RhCl(CO)2* → Rh(CO)2* + Cl* on Rh(211) precovered with 3.7 Si/nm², surface cell area 1.07 nm²
functional: rev-vdW-DF2
remark: this method missed its lab check on clean surfaces' barriers; no saddle, as the path falls straight to the products; the top lies below the separated reactants or products
top of the proposed energy profile, with the gas-phase reactant as the zero of energy: -4.50 eV

In2O3 in the amorphous phase, O atom (bonded to 4 In; 2.76 Å from the defect) at an O vacancy (charge +2; the missing O was bonded to 4 In; nearest metals In at 2.4 Å, In at 2.4 Å, In at 2.4 Å, In at 2.5 Å and In at 3.1 Å)
functional: LAK on r²SCAN geometries
remark: such values missed their lab check; a learned potential made the glass
C_Q(¹⁷O): 3.69 MHz

Ti(CH3)Cl3 adsorbed on the Si-terminated C54-TiSi2(111) surface precovered with 8.8 Si atoms/nm², surface cell area 1.36 nm²
functional: r²SCAN+rVV10//rev-vdW-DF2
remark: the same calculation in rev-vdW-DF2 missed its lab check on clean surfaces; an adsorbed state may be short-lived
change in E_ads with respect to the pristine surface (positive = less strongly bound): 0.59 eV

HfN in Fm-3m, #225, self-supporting film (orientation (110), thickness 1.12 nm), number of atomic layers: 7, T: 300 K, transport axis: [1-10]
functional: PBEsol on rescaled r²SCAN geometries
remark: not checked against measurements
ballistic-limit G/W (chemical potential shift Δμ = -0.2 eV): 11.9 G₀/nm
ballistic-limit G/W (chemical potential shift Δμ = -0.1 eV): 12.2 G₀/nm
ballistic-limit G/W (chemical potential shift Δμ = +0.1 eV): 12.3 G₀/nm
ballistic-limit G/W (chemical potential shift Δμ = +0.2 eV): 12.5 G₀/nm

Sn migration along the coincidence-lattice interface of Cu(111) with Si-terminated 3C-SiC(111), near-coincidence 13:9 cell, rotated through 13.9°, SiC layer under -1.4% and -1.4% in-plane strain
functional: RPBE
remark: the same calculation in r2SCAN missed its lab check; an idealized interface
solute segregation energy from the preferred site in bulk copper (negative for binding): -0.32 eV

short-circuited Hf/wz-ZnO/Hf heterostructure with all layers (0001)-oriented, 8 cation monolayers (ML), hcp Hf lattice-matched to the film by strain, one domain
functional: r²SCAN+rVV10
remark: not checked against measurements; an interface reacted; sensitive to the k-mesh; a band edge is near the Fermi level in r2SCAN+rVV10, so carriers may spill into the film
electric displacement field at the center of the film: 86.5 μC/cm2

clean (110)-oriented GaAs surface, C atom (in C2H6Al; bonded to 3 H and Al; C-Al 1.97 Å) of the adsorbed product of the step AlMe3 → AlMe2* + Me*, adsorbate coverage of 0.74 per nm²
functional: PBEsol ΔSCF on r²SCAN+rVV10 geometries
remark: its lab check passed, but had no case like this; the product may have lower forms
C 1s core-level binding energy (CLBE, from the surface's pre-adsorption vacuum level, aligned to one measured peak): 288.38 eV

amorphous In-Ga oxide (In:Ga = 2:1), O atom (bonded to 3 In and 1 Ga; 2.38 Å from the defect) at an O vacancy holding one H (charge +1; as H on metal; the missing O was bonded to 2 In and 1 Ga; nearest metals Ga at 2.0 Å, In at 2.1 Å, In at 2.2 Å, In at 3.4 Å and In at 3.6 Å)
functional: HSE06 on r²SCAN geometries
remark: such values missed their lab check; a learned potential made the glass; includes a lasting rearrangement of the glass
C_Q(¹⁷O): 2.09 MHz

baddeleyite-type HfO2, hydrogen interstitial neighboring tin at the hafnium position, spin state with total moment 1 μB for defect charge -2 and 0 μB for defect charge -3
functional: HISS
remark: one charge is never the lowest (negative U); the pair isn't bound at some charges; the host also self-traps holes; such values missed their lab check
vertical PL energy, valence band hole captured by the defect at q = -3: 3.70 eV
vertical excitation energy from the VBM to the defect level, initial charge state -2: 6.37 eV

N_O point defect close to the interface of amorphous HfO2 on amorphous InGa3Zn2O8, layer: amorphous HfO2, distance from interface 1: 1.1 Å, bonded atoms: 3 Hf
functional: HSE06
remark: one site in one model; a metastable level; includes a wider rearrangement of the stack; not converged with the cell's size; this method missed its lab check; includes rebonding
offset ΔQ of the potential energy minima in the configuration coordinate diagram, +3/+2: 25.8 amu^½ Å

ZnO(10-10) (wurtzite), hydroxylated, with 3.0 terminal OH/nm², 3.0 bridging OH/nm² and 3.0 H2O/nm², C atom (in C3H9Si; bonded to 3 H and Si; one of 3 alike) of reacted SiMe3Cl (split into C3H10OSi (with OH from the slab, with no bond to the surface) and Cl (on Zn)), adsorbate coverage of 0.75 per nm²
functional: r²SCAN on r²SCAN+rVV10 geometries
remark: other products may be lower
Bader charge on C in the ground state: -0.71 e
Bader charge of C with the core hole (hole charge included): -1.41 e
screening electrons gained by the adsorbate with the core hole (Bader count, which overstates charge transfer): 0.09
initial-state C 1s CLS range over like atoms (max − min): 0.08 eV

bare β-Si3N4 (0001) surface, F atom (bonded to Si of the surface; one of 2 alike) of reacted F2 (split into 2 × F (on Si)), adsorbate coverage of 0.67 per nm²
functional: r²SCAN+rVV10
remark: the surface is metastable, as it has a lower form; other products may be lower
adsorbate–surface F–Si bond length: 1.57 Å
vertical position with respect to the top non-H surface atom prior to adsorption: 1.1 Å

Ga2O3 in the amorphous phase, O atom (bonded to 3 Ga at 1.85 to 1.90 Å), defect-free quenched configuration #6
functional: HSE06 on r²SCAN geometries
remark: such values missed their lab check; a learned potential made the glass
C_Q(¹⁷O): 5.54 MHz

unsupported 6-cation-layer (001) slab cleaved from ferroelectric o-ZrO2 (Pca21), polar axis c, each 1 by 2 cell of 53 Å² takes up 2 OH⁻ on the positive face and as many H⁺ on the negative, and has 1 O vacancy plus mid-film doping with 1 Ca for Zr
functional: r²SCAN+rVV10
remark: not checked against measurements; includes a rearrangement of a face; sensitive to the arrangement of H; its sign can depend on which middle layer the dopants took
change in the vacuum level difference across the slab relative to the undoped slab (positively polarised face minus negatively polarised face): -1.27 eV

the gas-phase ligand exchange WBr5 + Al(CH3)3 → W(CH3)Br4 + Al(CH3)2Br
functional: transition-state theory with Eckart tunneling on ωB97M-V//ωB97X-D3(BJ) (ωB97X-V for some structures)
remark: not checked against measurements; part of the path wasn't followed, so the barrier may be higher; overstated, as the saddle lies below the reactants; strong spin-orbit coupling is left out
log10 k_HPL at 100 °C (k in cm³/molecule/s): -11.3
log10 k_HPL at 200 °C (k in cm³/molecule/s): -12.1
log10 k_HPL at 300 °C (k in cm³/molecule/s): -12.6
log10 k_HPL at 400 °C (k in cm³/molecule/s): -13.0

Si on an Al site at the Al-terminated θ-CuAl2(001)/Ta-terminated WC-type TaN(0001) coincidence interface, one solute atom per 1.08 nm², with TaN strained 0.1% and -3.7% to fit a 3:15 surface-cell match at 15° rotation
functional: RPBE
remark: not checked against measurements; an idealized interface, with no sites tried inside the TaN
segregation energy at the most stable site, relative to a substitutional site in bulk CuAl2 (negative = favorable segregation): -0.40 eV

adsorbed SiH3Cl → adsorbed SiH2Cl + adsorbed H on Ni/Si-terminated NiSi(111) bearing 1.9 Me-amd ligands per nm², 1.54 nm² cell, Me-amd: N,N'-dimethylacetamidinate
functional: rev-vdW-DF2
remark: this method missed its lab check on clean surfaces' barriers; the layer rearranges into a higher form than its reference, and a lower one may exist; the search may have missed a lower arrangement of the layer; the barrier may be too low, as DFT didn't follow the whole path; getting through the layer probably has a higher barrier
reverse activation barrier from the separately adsorbed products: 1.20 eV
TS energy vs. gas-phase reactant: -0.35 eV

(101) surface of α-cristobalite SiO2 with 4.9 Q³ silanols/nm², band of the Si-O stretch of O bonded to Mg and Si (one mode per cell) at the reacting site after the step Mg-O-H* + Hf(NMe2)4 → Mg-O-Hf(NMe2)3* + HNMe2 (earlier: MgCp2 binds at O-H and loses Cp as CpH, then H2O replaces the grafted group's Cp with OH, releasing CpH), cell area 1.6 nm²
functional: r²SCAN+rVV10
remark: not checked against measurements; the product may have lower forms
surface-normal component of the infrared intensity per cell: 190 km/mol

cubic Y2O3 in Ia-3, Ni on Y's site, on the Y site with 6 O neighbours at a mean 2.28 Å, net spin 1 μB at charge -2 and 0 μB at charge -3, in a metastable form at charge -3
functional: HISS
remark: it has rearranged away from the named sites; a lower electronic state was found; one charge would lose its carrier to a band; one vibration describes it poorly; such barriers missed their lab check, and real ones can be far lower
classical e⁻ capture barrier (CCD curve crossing, q_initial = -2): 0.56 eV
Marcus barrier height for electron trapping at the defect with charge -2: 0.51 eV

Ta substituting for Ni at the Σ3 (111)[1-10] symmetric tilt grain boundary in CsCl-type NiAl, 3.52 solute atoms per nm²
functional: PBEsol + Landauer transport
remark: the same calculation in r2SCAN missed its lab check on pure metals' clean boundaries; the solute changed the boundary's structure; may not be converged
added area-specific resistance vs. the undoped boundary: 0.799 fΩ m²
RA product: 1.48 fΩ m²
average electron reflection coefficient: 61.6 %
Landauer–Büttiker conductance per unit area: 0.4165 ×10¹⁵ S/m²

reaction Co(tmeda)(C2H5)Cl* + H* → Co(tmeda)Cl* + C2H6* on Co(0001), tmeda: tetramethylethylenediamine
functional: harmonic transition-state theory on optB88-vdW//rev-vdW-DF2
remark: the same calculation in rev-vdW-DF2 missed its lab check on barriers; a pose with a barely broken bond is lower; the barrier may be far too high, as the path may not begin at the reactant's lowest pose; further bonds break past the saddle
log10 of the reverse rate constant in s⁻¹ at 300 °C, per site at unit coverages: -6.9

hydroxylated monoclinic ZrO2(-111), with 4.5 bridging OH per nm², Cl atom (bonded to Mo, and to Zr of the surface; one of 2 alike) of intact adsorbed MoOCl4, coverage 0.75 per nm²
functional: PBEsol ΔSCF on r²SCAN+rVV10 geometries
remark: not checked against measurements; a bond of the surface opens
ΔBE(Cl 2p3/2) vs. Cl bonded to Mo in MoOCl4(g): -2.68 eV

a free-standing (001) film of 10 cation layers cut from rutile (P42/mnm) TiO2, 2×2 cell, with 2 × (3 O replaced by 2 N) on each face per 84 Å² cell
functional: r²SCAN+rVV10
remark: not checked against measurements; the k-mesh can miss a band edge
depth of the valence band maximum below the higher of the two surface vacuum levels: 5.93 eV
surface ionization potential on the side where the vacuum level lies lower: 5.51 eV
electron affinity of the surface with the higher vacuum level: 4.04 eV
electron affinity of the surface with the lower vacuum level: 3.62 eV
calculated Eg (counting any surface states): 1.88 eV

reaction Zr(CH3)* + H* → Zr* + CH4* on Al-terminated D023-ZrAl3(110)
functional: rev-vdW-DF2
remark: this method puts whole depositions too far uphill
reaction energy at infinite separation of the adsorbed species: 0.23 eV

interstitial Si atom in the vicinity of the SiO2/Si3N4 interface, distance 6.6 Å into a-Si3N4 from interface 2, bonding: 4 N (q = +4), 1 H + 2 N + 1 Si (q = -2)
functional: HSE06
remark: one site in one model; includes a wider rearrangement of the stack; its rebonding leaves an atom further out short of a bond; the defect moves or rebonds away from this site; not converged with the cell's size; this method missed its lab check
spacing of the (q/q−1) and (q+1/q) charge transition levels, U_eff = ε(q/q−1) − ε(q+1/q), at q = +3: -0.60 eV

ZrN in Fm-3m, Br trapped at a vacancy of Zr, Br next to 6 N and 4 Zr
functional: r2SCAN
lowest of the three local vibrational mode energies of Br (host atoms fixed): 23 meV
energy quantum of the second-highest of the three localised bromine vibrations with the host held fixed: 23 meV
vibrational quantum hν of Br in a rigid host (stiffest of three modes): 29 meV

hexagonal La2O3, antimony at the lanthanum position, overall spin moment 1 μB when the defect charge is -1, 0 μB when it is -2, metastable arrangement when it is -2
functional: DD-r²SCAN
remark: one charge is never the lowest (negative U); such values missed their lab check
lattice relaxation energy in charge state -1, starting from the relaxed structure of charge state -2: 1.21 eV
electron–phonon coupling strength (Huang–Rhys factor) in charge state -1, from the geometry of charge state -2: 44
1D effective phonon energy ħΩ, charge -1, -1/-2 CCD: 23 meV
lattice relaxation energy in charge state -2, starting from the relaxed structure of charge state -1: 1.35 eV
electron–phonon coupling strength (Huang–Rhys factor) in charge state -2, from the geometry of charge state -1: 46
1D effective phonon energy ħΩ, charge -2, -1/-2 CCD: 25 meV

amorphous ternary oxide containing indium and zinc in a mole ratio of 1 to 1, O atom (bonded to 3 In and 1 Zn; 3.13 Å from the defect) at an O vacancy (charge 0; the missing O was bonded to 3 In and 1 Zn; nearest metals Zn at 1.6 Å, In at 2.0 Å, In at 2.0 Å, In at 2.9 Å and In at 3.1 Å)
functional: r2SCAN
remark: such values missed their lab check; a learned potential made the glass
C_Q(¹⁷O): -0.78 MHz
η (EFG): 0.63

(2×1)-reconstructed Si0.5Ge0.5(100) surface with every dimer atom capped by a single H, recoil ejection of H from the surface, one trajectory with 3.707 eV imparted along the outward normal to H lying 0.08 Å below the uppermost atom and held to the surface by 1 H-Si bond, 1.22 nm² surface cell at 0 K
functional: r²SCAN molecular dynamics
outward z-displacement of H at time 2.13 fs: 0.53 Å
outward z-displacement of H at time 4.91 fs: 1.05 Å
outward z-displacement of H at time 9.06 fs: 1.56 Å
outward z-displacement of H at time 14.97 fs: 2.06 Å

CH3C(O)2CHC(CH2)O* → CH3C(O)2CHC(CH)O* + H* on Ir(100)
functional: RPBE//rev-vdW-DF2
remark: not checked against measurements
reaction energy at infinite separation of the adsorbed species: -0.02 eV

amorphous In-Ga-Zn-O (In:Ga:Zn = 2:1:2), In atom (bonded to 6 O; 2.62 Å from the defect) at interstitial H (charge -1; as H on metal; nearest metals Zn at 1.6 Å, In at 2.1 Å, In at 2.6 Å, In at 3.0 Å and In at 3.4 Å)
functional: LAK on r²SCAN geometries
remark: such values missed their lab check, which had only other elements; a learned potential made the glass; usually not the lowest form at this charge
indium-115 quadrupolar coupling C_Q: 232 MHz

CH3OH* → CH3O* + H* on Ru(0001) precovered with 11.8 O/nm², surface cell area 1.02 nm²
functional: harmonic transition-state theory on rev-vdW-DF2
remark: this method missed its lab check on clean surfaces' barriers
log10(k1/s⁻¹), forward step, T = 200 °C: 1.4
log10(k1/s⁻¹), forward step, T = 300 °C: 3.4
log10(k1/s⁻¹), forward step, T = 400 °C: 4.8
log10 of the reverse rate constant in s⁻¹ at 300 °C, per site at unit coverages: 6.1
common logarithm of the reaction probability per surface collision from the gas phase at 300 °C, layer blocking not included: -7.3